compound; symmetry; case; theory; electron effective mass m* along the axis of smallest mass (HSE06 hybrid functional, spin-orbit effects excluded) [mₑ]; HSE06 electron effective mass along the heaviest direction without SOC [mₑ]; assured m*_DOS,e (HSE06, no SOC) [mₑ]; conduction-band complexity factor from non-SOC HSE06; assured N_v*K* for electrons (HSE06 w/o SOC); smallest same-k energy spacing of the first and second conduction bands near the band edge in HSE06 without spin-orbit interaction [eV]
CdHgSTe; R3m, rhombohedral; carriers: electrons; HSE; 0.06; 0.11; 0.07; 0.90; 0.90; 1.86